First-principles data

Task: estimate the r²SCAN result for orthorhombic disilver selenide (Pnma).
Answer: shear modulus 15.3 GPa, Young's modulus 42.4 GPa, Poisson ratio 0.39, density 8.00 g/cm³, hydrostatic bulk modulus 61.9 GPa and universal anisotropy index 0.22
Experiment gives Ag2Se (P212121) a density of 8 g/cm³.

Q: What does r²SCAN+rVV10 give for orthorhombic Ba3BiP (Pnma)?
A: The electrons per atom (filled shells, Ba 5p) is 6.0, the band centre from the valence band top (filled shells, Ba 5p) is -13.22 eV, the electrons per atom (filled shells, Bi 6s) is 1.8, the band centre from the valence band top (filled shells, Bi 6s) is -9.27 eV, the electrons per atom (filled shells, Bi 6p) is 4.9 and the band centre from the valence band top (filled shells, Bi 6p) is -0.74 eV.

Task: estimate the r²SCAN with spin–orbit coupling result for triclinic C12H16BrFN2Pd (P-1).
Answer: r2SCAN gap with the coupling 3.38 eV

Q: What does r²SCAN give for hexagonal Y2ZrZn6 (P6/mmm)?
A: The reflectance (450 nm) is 38 %, the reflectance (550 nm) is 48 %, the reflectance (633 nm) is 56 % and the reflectance (650 nm) is 57 %.

Task: estimate the HSE06 result for tetragonal Mg4VO5 (I4/m).
Answer: sizes of the largest moments within atomic spheres (V) 2.21 μB

Q: What does r²SCAN+rVV10 shifted to the HSE06 gap give for monoclinic Tl3Ca2PaS6 (C2/m)?
A: The refractive index at 589 nm (along a) is 2.64, the refractive index at 589 nm (along b) is 2.65 and the refractive index at 589 nm (perpendicular to the ab plane) is 2.78.

Q: What does r²SCAN give for rhombohedral CaCoIr2Ga4 (R-3m)?
A: The states at the Fermi level is 0.36 per eV per atom.

Q: What does r²SCAN+rVV10 give for monoclinic Ca6Ag2NS (P21/c)?
A: The formation energy is -0.81 eV/atom.

Task: estimate the r²SCAN result for monoclinic TlCuPaS4 (P21/m).
Answer: states at Fermi level with spin-orbit coupling 0.12 per eV per atom

Task: estimate the HSE06 result for tetragonal C20H20CuF6N4P (I-4).
Answer: calculated band gap 3.29 eV

Q: What does r²SCAN+rVV10 give for monoclinic CrTeSe (P21/m)?
A: The electrons per atom (filled shells, Cr 3d) is 4.9, the band centre from the Fermi level (filled shells, Cr 3d) is -2.07 eV, the electrons per atom (filled shells, Te 5s) is 1.8, the band centre from the Fermi level (filled shells, Te 5s) is -10.98 eV, the electrons per atom (filled shells, Te 5p) is 4.2 and the band centre from the Fermi level (filled shells, Te 5p) is -2.58 eV.

Q: What does r²SCAN+rVV10 give for tetragonal KBiSnBr6 (P42nm)?
A: The field gradient Vzz (K) is 0.079 ×10²¹ V/m², the field gradient's asymmetry (K) is 0.63, the quadrupole coupling size (K) is 0.115 MHz, the highest NQR line (K) is 0.061 MHz, the field gradient Vzz (Bi) is 4.77 ×10²¹ V/m² and the field gradient's asymmetry (Bi) is 0.91.

Task: estimate the r²SCAN+rVV10 result for monoclinic Zn3AsICl2 (Pm).
Answer: electron density of states mass 0.24 m_e, effective density of conduction states at 300 K 3e+18 per cm³, distance to the next conduction band 1.03 eV, hole mass 0.40 m_e, hole density of states mass 0.87 m_e and effective density of valence states at 300 K 2e+19 per cm³

Task: estimate the r²SCAN result for tetragonal TiNb2Zn (P4/mmm).
Answer: volume 16.6 Å³/atom

Task: estimate the r²SCAN result for rhombohedral Mg2Co3Ga (R-3m) (remark: metallic, and in good metals electrons carry most of the heat).
Answer: bulk over shear modulus 1.71, longitudinal sound speed 5.97 km/s, transverse sound speed 3.42 km/s, mean sound speed 3.80 km/s, Debye temperature 470 K and minimum lattice thermal conductivity 1.2 W/(m K)

Q: What does r²SCAN give for triclinic Y(HSO4)3·H2O (P-1)?
A: The elastic constant (C24) is -9.7 GPa, the elastic constant (C25) is 3.0 GPa, the elastic constant (C26) is -8.9 GPa, the elastic constant (C34) is -9.4 GPa, the elastic constant (C35) is 3.4 GPa and the elastic constant (C36) is -6.0 GPa.

Q: What does r²SCAN+rVV10 give for Rb3Ce2ThSe6 (C2/m)?
A: The electrons per atom (filled shells, Th 5f) is 0.6, the band centre from the Fermi level (filled shells, Th 5f) is -3.38 eV, the electrons per atom (filled shells, Se 4p) is 4.8 and the band centre from the Fermi level (filled shells, Se 4p) is -3.90 eV.

Q: What does r²SCAN+U give for orthorhombic ZnNiPt2O6 (Cmmm)?
A: The volume is 10.6 Å³/atom.

Task: estimate the r²SCAN result for Ca2LaNbO6 (P21/c).
Answer: energy above hull 68 meV/atom, cohesive energy 6.46 eV/atom and density 4.86 g/cm³

Q: What does r²SCAN give for monoclinic PrCrO4Cl (C2/m)?
A: The electron mass (at 16° from c) is 2.1 m_e, the electron mass (at 16° from the normal to the bc plane) is 2.9 m_e and the electron mass (along b) is 3.9 m_e.

Task: estimate the r²SCAN result for orthorhombic Sc2PtSi (Amm2).
Answer: bulk modulus 115 GPa

Task: estimate the r²SCAN result for monoclinic ordered Hf0.75Zr0.25Si (Pm).
Answer: states at the Fermi level per eV per atom of its element (Hf 5d) 0.30, states at the Fermi level per eV per atom of its element (Zr 4d) 0.32 and states at the Fermi level per eV per atom of its element (Si 3p) 0.057

Q: What does r²SCAN give for PbB4O7 (Pmn21)?
A: The gap slope with pressure is 16.0 meV/GPa, the calculated gap slope with log volume is -2.53 eV, the calculated least direct gap slope with log volume is -4.26 eV and the hydrostatic bulk modulus is 159 GPa.

Q: What does r²SCAN+U+rVV10 give for cubic Cs2MnVBr6 (Fm-3m)?
A: The field gradient Vzz (Cs) is 0.00 ×10²¹ V/m², the field gradient Vzz (Mn) is 0.00 ×10²¹ V/m², the field gradient Vzz (V) is 0.00 ×10²¹ V/m², the field gradient Vzz (Br) is 23.4 ×10²¹ V/m², the field gradient's asymmetry (Br) is 0.00 and the quadrupole coupling size (Br) is 175 MHz.